DFT results

Crystal; System; Method; Remark; Shift of the vacuum level from the unmodified surface, relative to the potential deep in the slab [eV]
F adsorbed on clean GaAs(110), coverage 17.7 nm⁻²; 1.35 nm² surface cell; rev-vdW-DF2//r²SCAN+rVV10; "a rebuilt layer, which a real surface needn't reach; r2SCAN+rVV10 missed its lab check on level shifts"; 1.42
H-covered 4H-SiC(0001) face (H:Si = 1:1 in the top layer) after 3.1 H per nm² are replaced by Cl; 0.98 nm² surface cell; rev-vdW-DF2//r²SCAN+rVV10; "on the hexagonally stacked one of this polytype's two terraces; r2SCAN+rVV10 missed its lab check on level shifts"; 0.39
GaN(10-10) with one OH on each top Ga and one H on each top N, after 6.1 OH per nm² are replaced by Cl; 0.99 nm² surface cell; RPBE//r²SCAN+rVV10; -; 1.22
I/Ge(100), coverage 12.5 I nm⁻², adsorbed on the clean p(2×2) buckled-dimer reconstruction; 1.28 nm² surface cell; r²SCAN+rVV10; "a lower structure may exist; a rebuilt layer, which a real surface needn't reach; this method missed its lab check on level shifts"; 0.96
amorphous Al2O3 with OH (rearranged, 0.9 HCl adsorbed per nm²); 1.11 nm² surface cell; r²SCAN+rVV10; "a rebuilt layer, which a real surface needn't reach; one patch of a glass that a learned potential made"; 0.17
HF-covered tetragonal SrTiO3(001), SrO-terminated, at 0.8 HF per nm², starting from the bare surface; 1.21 nm² surface cell; HSE06//r²SCAN+rVV10; -; 0.56
rearranged, initially bare β-Si3N4(0001) with 2.7 N/nm² each replaced by 3 Br; 1.50 nm² surface cell; RPBE//r²SCAN+rVV10; a rebuilt layer, which a real surface needn't reach; 0.02
α-quartz SiO2(10-10) with 7.6 vicinal silanols per nm², after adsorbing 0.8 HCl per nm²; 1.31 nm² surface cell; RPBE//r²SCAN+rVV10; -; 0.16
initially bare hexagonal La2O3(0001), after adsorbing 3.3 HBr per nm²; 1.20 nm² cell; RPBE//r²SCAN+rVV10; a rebuilt layer, which a real surface needn't reach; 0.86
initially bare bixbyite Y2O3(111), after replacing 6.2 O per nm² by S; 1.94 nm² cell; rev-vdW-DF2//r²SCAN+rVV10; a rebuilt layer, which a real surface needn't reach; 1.91
Si(111), with one OH on each top Si atom, after replacing 5.2 OH per nm² by F; 1.15 nm² cell; rev-vdW-DF2//r²SCAN+rVV10; r2SCAN+rVV10 missed its lab check on level shifts; 1.28